- low-density non-crystalline InGaZnO$_{4}$ (mass density 4.75 g/cm³), O atom (bonded to 1 Ga and 2 Zn; 2.65 Å from the defect) at an O vacancy holding two H (charge +2; as one H on metal and a hydroxyl; the missing O was bonded to 1 In and 3 Zn; nearest metals Zn at 1.9 Å, In at 1.9 Å, Zn at 2.0 Å, Zn at 3.1 Å and Zn at 3.2 Å): r2SCAN meta-GGA (remark: not checked against measurements; a learned potential made the glass; without the cell's charged background, about 0.2 eV higher per unit of positive charge; with the core hole its sign may differ) initial-state O 1s binding-energy shift (relative to its element's mean in the defect-free film) 0.29 eV, initial-state O 1s binding-energy shift (relative to the same atom without the defect) 0.52 eV
- gas-phase dissociative ionization e⁻ + Mg(NMe2) → Mg⁺ + NMe2 + 2 e⁻: r²SCAN-D4//ωB97X-D3(BJ) (remark: not checked against measurements) thermochemical threshold energy at 0 K 8.71 eV
- isolated neutral Kr–Tl atom pair, lowest-lying state found, measured from the free-atom dissociation limit: scalar-relativistic CCSD(T) (remark: not checked against measurements; lacks spin-orbit coupling, which matters here) interaction energy (1.8 Å apart) 13.18 eV, interaction energy (2 Å apart) 6.794 eV, interaction energy (2.2 Å apart) 3.528 eV, interaction energy (2.4 Å apart) 1.815 eV, interaction energy (2.6 Å apart) 0.908 eV, interaction energy (2.8 Å apart) 0.431 eV
- a regular Si-O bond near the interface of SiO2 on the polar faces of GaN, 1.3 Å into the amorphous SiO2 from interface 1, the Ga face, (0001), of GaN against SiO2, total charge 0, reaction: Si-O + HF → Si-F + H-O: r2SCAN meta-GGA (remark: one path at one site in one model; only H's modes are counted, with one too many at the saddle; not checked against measurements) zero-point correction to the forward barrier (with hydrogen) -0.045 eV, zero-point correction to the forward barrier (with deuterium) -0.032 eV, zero-point correction to the reverse barrier (with hydrogen) -0.078 eV, zero-point correction to the reverse barrier (with deuterium) -0.055 eV, zero-point correction to the reaction energy (with hydrogen) 0.033 eV, zero-point correction to the reaction energy (with deuterium) 0.023 eV
- polar orthorhombic (Pca21) Hf0.5Zr0.5O2 with Al on 18.8% of the cation sites and compensating vacancies on 4.69% of the O sites, stress-free, one quasi-random Hf13Zr13Al6O61 cell: DFT-LDA mean static permittivity (at fixed strain) 21.3, static permittivity along the long axis a (at fixed strain) 20.1, static permittivity along b (at fixed strain) 21.9, static permittivity along the polar axis c (at fixed strain) 21.9
- gas-phase dissociation GeCl4(NMe3)⁻ (in loosely held pieces) → GeCl4⁻ + NMe3: ωB97M-V//ωB97X-D3(BJ) (remark: not checked against measurements) dissociation energy at 0 K 0.34 eV
- clean Ru(0001), reaction [C2H5S]* + HfCp(NMe2)3 → NMe2* + [C2H5S]Hf(C5H5)(NMe2)2 (HfCp(NMe2)3 = (cyclopentadienyl)tris(dimethylamido)hafnium) at a full inhibitor layer of ethanethiol (bound by EtSH → C2H5S* + ½ H2; 6.3 per nm²), less one molecule per cell,, 1.57 nm² surface unit cell: rev-vdW-DF2//r²SCAN+rVV10 (remark: not checked against measurements; from a constrained structure, not a true saddle) transition-state energy (relative to the separated reactants) 4.04 eV, activation barrier (from the adsorbed state) 4.63 eV
- Mo(HCl)(NH)Cl$_{4}$(ads) on β-Mo$_{2}$N(001) (Mo/N-term.): rev-vdW-DF2 shortest bond from adsorbate Mo to surface Mo 2.67 Å, shortest bond from adsorbate Cl to surface Mo 2.43 Å, shortest bond from adsorbate N to surface Mo 2.06 Å, longest Mo-Cl bond length within the adsorbate 2.70 Å, Cl-H bond length within the adsorbate 1.40 Å, Mo-N bond length within the adsorbate 2.02 Å